Simulation summary

MgCdGa (space group I4̄m2, tetragonal); SevenNet-0 (machine-learned potential); softest optical mode frequency at q = 0 (negative if unstable) 52.97 cm^-1
Ga₃PSb₂ (space group Imm2, orthorhombic), ε_biax = -1.2% in the (010) plane; DFT-PBEsol; softest optical mode frequency at q = 0 (negative if unstable) 53.24 cm^-1